DFT results

WRuSiGe3 (space group Cm) | GGA-PBEsol | mean atomic volume 14 A^3/atom
Na3TeF (space group Pm-3m), (001) in-plane biaxial strain of -0.8% | WC | mean atomic volume 20 A^3/atom
Cs2HfCl4Br2 (space group C2/m) | GGA-PBEsol | mean atomic volume 32 A^3/atom
MgTiZn (space group P4/nmm) | HISS+SOC | mean atomic volume 18 A^3/atom